Simulation summary

Within r2SCAN meta-GGA, the (001) surface of MgB2C6 (P21/c) (remark: may be polar) is found to have a surface energy γ of 1.07 J/m^2.

Within r2SCAN meta-GGA, the (311) surface of CrMn2Co3B3 (Pmma) is found to have a surface energy γ of 2.74 J/m^2.

A (201)-oriented surface of Mo(N$_{3}$)$_{2}$N (P4mm) was studied in GGA-PBEsol, where its surface energy γ equals 0.27 J/m^2.

A (010)-oriented surface of divanadium pentoxide (V$_{2}$O$_{5}$) (Cc) was studied in r2SCAN meta-GGA (remark: perhaps lowered by a distortion), where its surface energy γ equals 0.56 J/m^2.

The (01-12) surface of Sr3N2 (R-3c) was studied in r2SCAN meta-GGA, where its surface energy γ equals 0.67 J/m^2.

Within r2SCAN meta-GGA, the (001) surface of Ta14NbRh (Cmmm) is found to have a surface energy γ of 2.49 J/m^2.

Within r2SCAN meta-GGA, a (112)-oriented surface of W5Si3-type Cr$_{5}$Si$_{3}$ is found to have a surface energy γ of 1.93 J/m^2.

Within r2SCAN meta-GGA, the (211) surface of Ti4MnCo3 (Im-3m) is found to have a surface energy γ of 2.55 J/m^2.

Within r2SCAN meta-GGA, a (110)-oriented surface of V$_{3}$B$_{4}$ (Immm) is found to have a surface energy γ of 3.23 J/m^2.

Within r²SCAN+rVV10, a (201)-oriented surface of InSn$_{2}$Sb (Pmmn) (remark: perhaps lowered by a distortion) is found to have a surface energy γ of 0.60 J/m^2.

The (110) surface of Ba2ZnAs2 (Ibam) was studied in r2SCAN meta-GGA, where its surface energy γ equals 0.50 J/m^2.

A (100)-oriented surface of trimanganese silicide (Mn$_{3}$Si) (Pm$\bar{3}$m) was studied in r2SCAN meta-GGA, where its surface energy γ equals 1.94 J/m^2.

A (331)-oriented surface of full-Heusler Ba$_{2}$HgSn was studied in r²SCAN+rVV10 (remark: perhaps lowered by a distortion), where its surface energy γ equals 0.62 J/m^2.

A (0001)-oriented surface of Sb$_{2}$Po$_{2}$Te (R$\bar{3}$m) was studied in r²SCAN+D4, where its surface energy γ equals 0.17 J/m^2.

The (010) surface of RbK2LiGe3Si (P212121) was studied in r2SCAN meta-GGA, where its surface energy γ equals 0.35 J/m^2.

The (111) surface of Ta4Mn5CoAl2 (C2/m) was studied in r2SCAN meta-GGA, where its surface energy γ equals 2.73 J/m^2.

Within r²SCAN+rVV10, a (112)-oriented surface of Cu$_{3}$BeTe$_{4}$ (I$\bar{4}$2m) is found to have a surface energy γ of 0.48 J/m^2.

Within r2SCAN meta-GGA, the (010) surface of TcRu3 (Pmmn) is found to have a surface energy γ of 2.76 J/m^2.

A (111)-oriented surface of antifluorite dirhodium phosphide was studied in GGA-PBEsol, where its surface energy γ equals 1.87 J/m^2.

The (110) surface of Cd3InCr8AsS15 (Pm) was studied in r2SCAN meta-GGA (remark: may be polar), where its surface energy γ equals 0.76 J/m^2.

Within r2SCAN meta-GGA, a (10$\bar{1}$)-oriented surface of ordered CoAs$_{0.5}$P$_{0.5}$ (P2$_{1}$/m) is found to have a surface energy γ of 1.22 J/m^2.

The (10-10) surface of Ca3SiO5 (P63mc) was studied in r2SCAN meta-GGA, where its surface energy γ equals 1.28 J/m^2.

Within r²SCAN+rVV10, the (001) surface of CO (Pnma) is found to have a surface energy γ of 0.06 J/m^2.

A (20$\bar{1}$)-oriented surface of K$_{2}$V$_{2}$S$_{5}$ (C2/c) was studied in r²SCAN+rVV10, where its surface energy γ equals 0.30 J/m^2.